Within detailed balance with unit sticking on optB88-vdW//rev-vdW-DF2, AlCp adsorbed on Al-terminated γ-TiAl(110) (remark: the same calculation in rev-vdW-DF2 missed its lab check on binding energies) is found to have a log10(k_des/s⁻¹) at 200 °C of -3.8, a log10(k_des/s⁻¹) at 300 °C of -0.4 and a log10(k_des/s⁻¹) at 400 °C of 1.9.
Within r2SCAN+rVV10, an isolated Pd atom on suspended defect-free single-layer 2H-WSe2, strained 2% biaxially in tension (TS for passing through the sheet) is found to have a perpendicular distance from the mid-plane of the sheet of 1.55 angstrom, a Bader charge on the Pd atom of -0.09 e, a Hirshfeld atomic spin moment, Pd of 0.00 μ_B, a total spin magnetic moment of 0 μ_B, a minimum Pd–Se distance of 2.32 angstrom and a minimum Pd–W distance of 2.40 angstrom.
Within r2SCAN ΔSCF on r2SCAN+rVV10 geometries, a Cl atom (in ClH2Si; bonded to Si, and to Ti of the surface) of reacted SiH2Cl2 (split into ClH2Si (on Ti) and Cl (on Ti)) on clean (100)-oriented TiN surface (θ = 0.86 nm⁻²) (remark: its lab check passed, but had no case like this; other products may be lower) is found to have a Cl 2p3/2 core-level binding energy relative to E_F (calibrated against one experimental peak) of 199.61 eV.
CF2C(O)O adsorbed on Rh(211) was studied in optB88-vdW//rev-vdW-DF2 (remark: the same calculation in rev-vdW-DF2 missed its lab check), where its formation energy ΔE_f with respect to gaseous H2O, CH4, HF and H2 equals 3.25 eV.
H2 adsorbed on amorphous Si3N4 with 4.3 NH2 and 4.3 NH per nm², carrying the product of Mo(CO)6 → Mo(CO)5* + CO (1.16 nm² supercell, gas pressure 10 Pa) was studied in transition-state theory on ωB97M-V//r2SCAN+rVV10 (remark: not checked against measurements; one patch of a glass that a learned potential made; the slab has a lower form), where its log10 θ_mol,eq (fractional, non-reactive) at 250 °C equals -7.4.
acetylacetone (enol) adsorbed on dried amorphous SiO2, with strained, exposed Si and 1.4 free OH per nm² (coverage 0.69 per nm², reacted: split into C5H7O2 (on Si) and H (on O), 1 O-H bond opened) was studied in ωB97M-V//r2SCAN+rVV10 (remark: the same calculation in r2SCAN+rVV10 missed its lab check; one small patch, and a learned potential made the glass; the surface is metastable, as it has a lower form; other products may be lower), where its E_ads for reactive adsorption from the gas phase (negative if exothermic) equals -2.65 eV.
Within TASK on r2SCAN geometries, 4H-SiC (P63mc) doped with aluminum to 1.3×10²¹ cm⁻³ (2.78% of the silicon sites) (periodic supercell, dopant charge state q = 0, h site next to 4 C, undoped r2SCAN cell parameters, site point group 3m, SOC not included) (remark: the same calculation in HSE06 missed its lab check; another form is close in energy, and other methods may prefer it) is found to have an optical mass for E ∥ c in the rigid-band model of the undoped crystal at matched hole density of 0.923 m_e and an optical (conductivity) effective mass of holes normal to the c axis (undoped host, RBA, same carrier density) of 1.07 m_e.
A Zn atom (bonded to 5 O at 1.95 to 2.19 Å) in low-density amorphous InGaZnO4 (5.53 g/cm³) (defect-free quenched configuration #2) was studied in r2SCAN with semicore states (remark: such values missed their lab check; a learned potential made the glass), where its ⁶⁷Zn NMR quadrupolar coupling parameter C_Q equals -19.7 MHz.
HfO2 in the polar orthorhombic Pca2_1 structure with Zr replacing 50% of the cations, the dopants filling adjacent (001) cation planes of the polar phase in turn (Pbcm-mediated uniform switching, O displaced through the metal planes, Hf16Zr16O64 supercell, no external stress) was studied in r2SCAN+rVV10, where its mean anion–cation relative displacement equals 0.692 angstrom and its average dynamical charge per anion along the switching path equals -2.03 e.
Within harmonic transition-state theory on RPBE//rev-vdW-DF2, the loss of hydrogen from SiHN(C(CH3)(NCH3))(CH3)* to form SiN(C(CH3)(NCH3))(CH3)* and H* on the Si-terminated (111) facet of CoSi2 is found to have a base-10 logarithm of the forward reaction rate constant in s⁻¹ at 200 °C of 3.1, a base-10 logarithm of the forward reaction rate constant in s⁻¹ at 300 °C of 4.9, a base-10 logarithm of the forward reaction rate constant in s⁻¹ at 400 °C of 6.2 and a log10(k_rev/s⁻¹) at 300 °C, per site at unit coverages of -2.1.
the dissociation of Mo(CO)4* into Mo(CO)3* and CO* on Mo/N-terminated β-Mo2N(001) was studied in r2SCAN+rVV10//rev-vdW-DF2 (remark: the same calculation in rev-vdW-DF2 missed its lab check; a bond is so stretched that an adsorbate may be little more than its pieces; a ligand is bound by another atom than usual; the saddle has no imaginary mode on a rigid slab), where its forward barrier E_a,fwd, referenced to the adsorbed reactant equals 0.48 eV.
Within HSE06 on r2SCAN geometries, a Ga atom (bonded to 5 O at 1.89 to 2.18 Å) in amorphous oxide of In and Ga in the atomic ratio 3:1 (defect-free quenched configuration #2) (remark: such values missed their lab check; a learned potential made the glass) is found to have a ⁷¹Ga C_Q of -7.3 MHz.
the reaction Al(dmap)(CH3)* → Al(CH3)* + dmap* on Al/Ni-terminated NiAl(110) (dmap: 1-dimethylamino-2-propoxide) was studied in harmonic transition-state theory on r2SCAN+rVV10//rev-vdW-DF2 (remark: the same calculation in rev-vdW-DF2 missed its lab check on barriers; no saddle was found on the path), where its base-10 logarithm of the forward reaction rate constant in s⁻¹ at 200 °C equals 3.5, its base-10 logarithm of the forward reaction rate constant in s⁻¹ at 300 °C equals 5.5, its base-10 logarithm of the forward reaction rate constant in s⁻¹ at 400 °C equals 6.8 and its log10(k_rev/s⁻¹) at 300 °C, per site at unit coverages equals 10.9.
The reaction O-H* + RuCp2 → O-Ru(C5H5)* + CpH (RuCp2 = bis(cyclopentadienyl)ruthenium) on Cu2O(100) with a bridging OH density of 5.6 nm⁻², as a model of the native oxide on Cu (lateral cell area: 1.43 nm²) was studied in rev-vdW-DF2//r2SCAN+rVV10 (remark: not checked against measurements), where its ΔE, separated reactants → adsorbed products equals 0.70 eV, its ΔE, separated reactants → separated products equals 1.42 eV and its by-product desorption energy equals 0.72 eV.
Sr-doped m-HfO2 (P21/c), 6.25 cat% Sr, with 3.12% compensating O vacancies (polar-phase (111) in-plane lattice, ε_∥ = +2%, this phase in its lowest-energy epitaxial orientation, single quasirandom Hf30Sr2O62 supercell) was studied in DFT-LDA (remark: not checked against measurements), where its average clamped static dielectric constant equals 18.5, its clamped static out-of-plane κ for a long axis about 55° and a 2-fold axis about 55° to the film normal, the normal lying in the obtuse angle equals 19.8, its orientationally averaged ε_∞ equals 5.01, its lowest principal low-frequency permittivity at constant strain, electronic plus ionic equals 15.7, its median principal value of the static relative permittivity tensor, constant strain equals 19.5 and its highest principal component of the static clamped-strain permittivity equals 20.4.
a regular O atom near the interface of amorphous SiO2 on amorphous InGaZnO4 (model 2) (4.2 Å into the amorphous InGaZnO4 from interface 1, total charge +1, reaction: O-H → H on another O, sought towards the channel's middle) was studied in hybrid DFT (HSE06) (remark: one path at one site in one model; an end point may not be fully relaxed; more than one step, with one saddle converged; not checked against measurements), where its forward activation energy equals 0.38 eV and its reverse energy barrier equals 1.15 eV.
Al on Ti's site in Al3Ti in I4/mmm (D022 structure) was studied in PBEsol + defect scattering theory (remark: not checked against measurements), where its direction-averaged residual resistivity per atomic percent in the dilute limit equals 28.7 μΩ cm per at.%.
Mg on Al's site next to interstitial H in α-Al2O3 in R-3c (charge -1, spin 1/2, about C3 symmetry) was studied in PBEsol on HSE06 geometries (remark: this charge is never the stable one), where its net unpaired spin on all aluminum atoms combined equals 0.02 electrons, its net unpaired spin on all hydrogen atoms combined equals 0.62 electrons, its net unpaired spin on all magnesium atoms combined equals 0.01 electrons and its net unpaired spin on all oxygen atoms combined equals 0.35 electrons.
Randomly distributed Ta vacancies in cubic TaC in Fm-3m, No. 225 (Ta-site fraction 24%, overall site fraction 12.0/100) was studied in r2SCAN on PBEsol geometries (remark: some light atoms bonded to each other), where its approx. Ta share of PDOS(E_F) equals 61 % and its approx. C share of PDOS(E_F) equals 39 %.
Within LAK ΔSCF on r2SCAN geometries, an O atom (neighbours Ga at 1.86 Å (which has 4 O), Ga at 1.88 Å (4 O), In at 2.08 Å (5 O); 1.87 Å from the defect) at an O vacancy (charge +2; the missing O was bonded to 3 In and 1 Ga; nearest metals Ga at 2.1 Å, In at 2.4 Å, In at 2.6 Å, Ga at 3.2 Å and In at 3.3 Å) in amorphous oxide of In and Ga in the atomic ratio 2:1 (remark: not checked against measurements; a learned potential made the glass; without the cell's charged background, about 0.2 eV higher per unit of positive charge) is found to have a core-electron binding energy shift ΔCEBE of O 1s from the O mean in the defect-free film of 0.92 eV.
Within DFT (PBEsol), an ordered substitutional alloy with O occupying 1/16 of the Si sites in Si in Fd-3m, No. 227 ((111)[11-2] shear deformation of neutral Imm2-Si15O, remaining stresses relaxed to zero) (remark: the cell distorts with no load, and only one orientation of that was followed) is found to have a Cauchy shear stress at 1.4% shear strain of 0.56 GPa, a Cauchy shear stress at 3.5% shear strain of 1.34 GPa, a Cauchy shear stress at 7% shear strain of 2.54 GPa, a Cauchy shear stress at 10.5% shear strain of 3.58 GPa, a Cauchy shear stress at 14% shear strain of 4.39 GPa and a Cauchy shear stress at 17.5% shear strain of 4.98 GPa.
Within ωB97M-V/SMD//B3LYP-D4 with no outer waters, [Bi(H2O2)(OH)(H2O)4]²⁺ in aqueous solution (distorted pentagonal pyramidal, singlet, ligand bound by 1 OH, protonated at O and coordinated O; ligand, in any protonation state: peroxide) is found to have a Wiberg bond order from Bi to the ligand's OH of 0.17, a Wiberg bond order of the Bi–hydroxide bond of 0.70, a lowest Bi–H2O bond order (Wiberg) of 0.24 and a maximum Bi–OH₂ Wiberg bond index of 0.28.
Within r2SCAN+rVV10//rev-vdW-DF2, BBr* → B* + Br* on W(110) (remark: not checked against measurements) is found to have a ΔE_rxn (species adsorbed separately) of -0.97 eV.
Within transition-state theory on r2SCAN+rVV10, Hf(NO3)4 adsorbed on a full inhibitor layer of butanethiol (bound by BuSH → C4H9S* + ½ H2; 6.1 per nm²) on bare Cu(111) (1.48 nm² cell, gas at 10 Pa) (remark: not checked against measurements; with estimated vibrations) is found to have a log10 θ_mol,eq (fractional, non-reactive) at 250 °C of -8.3.